First-principles data

We ran r²SCANh on CsRbY2Cd2N4 [P222] (remark: doubtful: it includes the strain energy of another functional's geometry) and found that its alloy formation enthalpy from the P222 parent compounds RbYCdN$_{2}$ and CsYCdN$_{2}$ is 4.949 meV per atom.
When an isolated sheet of Sn$_{3}$Se$_{2}$S$_{4}$ [P$\bar{1}$] (thickness of 2 layers) is calculated with PBE+D3(BJ), the VBM depth below vacuum is 6.40 eV.